DFT-r2SCAN gives LaNiSb (No. 194) a bulk modulus of 88 GPa. r2SCAN+rVV10 predicts that Na5Nd4Ge4O16F (No. 82) has a bulk modulus of 95 GPa. DFT-r2SCAN gives Ba9Nb2O(CN2)N8 (No. 2) a bulk modulus of 60 GPa. DFT-r2SCAN predicts that V4SiC3 (P63/mmc) has a bulk modulus of 253 GPa. r2SCAN+U+rVV10 predicts that MnGaO3F (No. 74) has a bulk modulus of 214 GPa. DFT-r2SCAN predicts that Ba3Sb2O (No. 55) has a bulk modulus of 33 GPa. r2SCAN+rVV10 gives RbTlTiO3 (No. 63) a bulk modulus of 46 GPa. DFT-r2SCAN predicts that GaAsO4 (P21/c) has a bulk modulus of 221 GPa.